First-principles data

DFT-r2SCAN predicts that Ag₂InSe₂S [Cc, no. 9] has a density of states within about 0.4 eV of the Fermi level of 0.524 states/eV per atom.
HSE06+D3(BJ) predicts that a neutral vacant Se site (site 5 of 5) in TaSn₄Se₁₀ [P-3m1, no. 164] (cell size N_atoms = 45) (remark: doubtful: the cells may differ in a second way, such as a distortion that only some of them made, so their differences needn't come from the stated change) has a density of states within about 0.4 eV of the Fermi level of 0.086 states/eV per atom.